Compound, System, Theory, Remark, Core-level N 1s binding-energy shift (relative to the same atom without the defect) [eV]
coherent epitaxial film of Al0.25Ga0.75N on the (0001) surface of GaN, N atom (bonded to 1 Al at 1.90 Å and 3 Ga at 1.95 to 2.00 Å; 3.1 Å from the defect's centre; 1.6 Å into the Al0.25Ga0.75N from the interface at the N face (000-1) of GaN) at an N vacancy (charge 0; spin moment 1 μB; 1.6 Å into the Al0.25Ga0.75N from the interface at the N face (000-1) of GaN) in a stack, HSE06 ΔSCF, atoms' shifts narrowly missed their lab check; one small model of the interface; the alloy is an ordered stand-in; the mean of any spin-split line, 0.00